According to r2SCAN+rVV10, a Mg atom (bonded to 3 C, and to 3 O of the surface) of intact adsorbed MgCp2 on clean (-111) face of HfO2 in the monoclinic phase (adsorbed at a surface density of 0.76 × 10¹⁴ per cm²) (remark: partly dissociated, with a bond stretched by over 18%) has a shortest bond length Mg-C of 2.36 Å, a longest bond length Mg-C of 2.42 Å, a shortest bond length Mg-O (to the surface) of 1.92 Å, a longest bond length Mg-O (to the surface) of 2.14 Å and a height above the adsorbate-free surface's top heavy atom of 0.8 Å.